MoSeTe [#186]; rVV10; frequency of the lowest Γ-point optical mode (negative values denote imaginary frequencies) 23.55 cm^-1
HfN [#194], +0.8% [0001] uniaxial strain; DFT (PBE) (remark: without LO-TO splitting); highest phonon wavenumber at q = 0 (without LO–TO splitting) 628 cm^-1
VZrSSe3 [#156]; DFT (LDA); net spin moment 0.15 Bohr magnetons per atom
AuIn2Sn2 [Aea2], +1.5% biaxial strain in the (001) plane; DFT (PBEsol); lattice strain perpendicular to the (001) planes -1.988 %
SnSi2O6 [C222]; DFT (PBEsol); crystallographic density D_x 3.081 g/cm3; average nearest-neighbor distance ⟨d_NN⟩ 1.653 Å; lattice parameter along the a axis 5.217 Å; length of lattice vector b 9.535 Å; unit cell dimension c 5.869 Å; Sn-site bond length averaged over the 4 nearest neighbours 1.929 Å
FeB-type MnB [#62], under biaxial strain of +4.5% in the (001) plane; DFT (PBE); net spin moment 0.95 Bohr magnetons per atom [measured: unstrained MnB (Pnma): saturation moment per atom 0.96 μB]
ordered AlSe0.5S0.5 [#187]; PBE+D3(BJ); electron effective mass m* 0.80 mₑ
Ta3Mo5 [#47]; AM05; density of states N(E) averaged over approximately E_F ± 0.2 eV 0.536 states/eV per atom
B7N4P3 [#160], under biaxial strain of +1.5% in the (0001) plane; GFN1-xTB (tight binding); volume 8.7 Å3/atom
parkerite-type Pd3Bi2Se2; PET-OMat-S (machine-learned potential); volume 22.4 Å3/atom
ZrPdSe4 [#10], uniaxially strained by +2.4% along [001], zero transverse strain; rev-vdW-DF2; density of states N(E) averaged over approximately E_F ± 0.2 eV 0.292 states/eV per atom; strain energy 2.411 meV/atom; tension-positive uniaxial stress 1.561 GPa
Ta2MoCd [#225]; PET-MAD-S 1.6 (machine-learned potential); volume 17.6 Å3/atom
K4NaCl5 [I4/m], at 2 GPa; DFT (PBE); lattice parameter along the a axis 9.551 Å; unit cell dimension c 6.083 Å; crystallographic density D_x 2.134 g/cm3; average nearest-neighbor distance ⟨d_NN⟩ 2.924 Å; shortest bond length from Na to its first coordination sphere 2.846 Å; longest Na bond length in the first coordination shell 3.042 Å
GaAlNP [#156], -2.4% [11-20] uniaxial strain; DFT (PBEsol); frequency of the lowest Γ-point optical mode (negative values denote imaginary frequencies) 107.2 cm^-1
ordered In0.5Ga0.5Sb0.5As0.5 [#160]; DFT (PBE); crystallographic density D_x 5.279 g/cm3; average nearest-neighbor distance ⟨d_NN⟩ 2.665 Å; lattice parameter along the a axis 4.389 Å; unit cell dimension c 43.14 Å; Sb-site bond length averaged over the 4 nearest neighbours 2.724 Å
cubic InAs [#216], under biaxial strain of -2% in the (001) plane; TASK; calculated lowest direct band-gap energy E_dir 0.700 eV [measured: unstrained InAs (sphalerite, F-43m): band gap 0.36 eV (at Γ)]